crystal  space group  case  functional  remark  energy of substitution [eV]
double perovskite Ba2CaIrO6  -  Ru substituting for Ir, 1 out of 4  GGA-PBE  not the ground state; doubtful  -0.67
In2Ga3AlAs6  P3m1  Hg substituting for Al, 1 in 4  GGA-PBE  -  1.71
tetragonal HfTiN2  No. 123  Sc substituting for Ti, 1 out of 8  PET-OMAD-S (machine-learned potential)  -  -0.76
Cu  Fm-3m  Mn substituting for Cu, 1 in 27  GGA-PBE  -  0.39
rhombohedral ZnS  No. 160  Ga substituting for Zn (site 3 of 4), 1 out of 16  GGA-PBE  doubtful: it includes the strain energy of another functional's geometry  1.40
trigonal Ta2NbC3  No. 164  vanadium substituting for Nb, 1 out of 4  r²SCAN  -  0.53
orthorhombic HfWTi2O8  No. 35  Bi substituting for Ti (site 2 of 2), 1 out of 4  r²SCAN  doubtful: it includes the strain energy of another functional's geometry  5.99
cubic SrF2  Fm-3m  Y substituting for Sr, 1 in 8  GGA-PBEsol  -  1.91
rhombohedral Hf2CN  No. 166  P substituting for C, 1 out of 7  GGA-PBEsol  -  1.49
trigonal Al2PAs  No. 156  In substituting for Al (next to 3 As and 1 P), 1 out of 18  PET-OMat-S (machine-learned potential)  -  0.80
thortveitite-type Mg2As2O7  C2/m  Bi substituting for As, 1 in 6  r2SCAN+D3(BJ)  doubtful: it includes the strain energy of another functional's geometry  3.43
orthorhombic BaPbZr2O6  No. 25  Sr substituting for Ba, 1 out of 4  LDA  doubtful: it includes the strain energy of another functional's geometry  0.16
YIn3N4  Pm-3m  Se substituting for N (next to 4 In and 2 Y), 1 in 16  GGA-PBE  -  1.00
cubic TiH2  -  Mn substituting for Ti, 1 out of 8  r²SCAN  -  1.36
trigonal Hg3STe2  No. 156  Cd substituting for Hg (next to 4 Te), 1 out of 12  SCAN  doubtful: it includes the strain energy of another functional's geometry  -0.60
trigonal NbWSe2Te2  No. 156  I substituting for Te (next to 3 Nb), 1 out of 8  PET-OMat-S (machine-learned potential)  doubtful: it includes the strain energy of another functional's geometry  -0.24
monoclinic HfZrS4  No. 10  As substituting for S (next to 1 Hf and 2 Zr), at +2% equibiaxial strain parallel to the (100) plane ({0001} in the hexagonal setting), 1 of every 16 replaced  PBE+D3(BJ)  -  2.75
NaLiTaNbO6  R3  Ca substituting for Na, 1 in 4  GGA-PBEsol  doubtful: it includes the strain energy of another functional's geometry  -1.99
cubic Mg3Ag2Te4  No. 215  Bi substituting for Te, 1 out of 16  r²SCAN  doubtful: it includes the strain energy of another functional's geometry  2.40
rutile-type SiO2  -  N substituting for O, 1 out of 16  r2SCAN+rVV10  -  4.70
SiGe3O8  C2  In substituting for Si, 1 in 4  GGA-PBEsol  -  7.31
monoclinic Ga2Al3As4Sb  No. 8  Si substituting for Ga (next to 1 As and 3 Sb), 1 out of 6  GGA-PBEsol  doubtful  1.12
hexagonal SrAlSi  No. 187  Ga substituting for Si, 1 out of 8  GGA-PBE  -  -0.15
CsRbCl2  P4/mmm  Se substituting for Cl, 1 in 16  PW91  doubtful: it includes the strain energy of another functional's geometry  3.44